Simulation summary

r2SCAN+U gives CuCo$_{2}$(AsO$_{4}$)$_{2}$ [P$\bar{1}$] an rms vibrational amplitude of Cu in the a direction at 298 K of 0.071 Å, an rms vibrational amplitude of Cu in the b direction at 298 K of 0.083 Å, an rms thermal displacement of Cu atoms parallel to c at 298 K of 0.103 Å, an rms vibrational amplitude of Co in the a direction at 298 K of 0.092 Å, an rms vibrational amplitude of Co in the b direction at 298 K of 0.089 Å and an rms thermal displacement of Co atoms parallel to c at 298 K of 0.085 Å.

r2SCAN+rVV10 gives BaInP [Pnma] (at 600 K) a phonon frequency at which cumulative κ$_{lat}$ reaches 50% of the total of 37 cm⁻¹ and a phonon frequency at which cumulative κ$_{lat}$ reaches 90% of the total of 94 cm⁻¹.

r2SCAN+SOC gives ThAu$_{2}$Si$_{2}$ [I4/mmm] (remark: The undoped crystal's own electrons and holes change the coefficient by 10 μV/K or more up to 10²¹ per cm³ at 300 K, up to 10²¹ at 600 K and up to 10²¹ at 900 K, and the second set's often at heavier doping and lower temperature too. Those values, of which some even have their sign reversed, hang on the overlap, and on giving electrons and holes the same relaxation time. r2SCAN can close a real gap) a 300 K thermoelectric power (TEP) without doping of 4 μV K⁻¹, a 600 K thermoelectric power (TEP) without doping of 4 μV K⁻¹ and a 900 K thermoelectric power (TEP) without doping of 3 μV K⁻¹.

r2SCAN+U gives Ba$_{2}$YCr$_{3}$O$_{7}$ [Pmmm] (at T = 600 K) a lattice thermal conductivity κ$_{L}$ of 3.0 W m-1 K-1, a lattice thermal conductivity κ$_{l}$ in the absence of isotopic disorder of 3.0 W m-1 K-1, a κ$_{ph}$ with boundary scattering for 100 nm grains of 2.6 W m-1 K-1, a lattice thermal diffusivity of 1.0 mm²/s, an isochoric volumetric heat capacity of 2.91 MJ/(m³ K) and a heat-capacity-weighted anharmonic linewidth (% of frequency) of 4.5.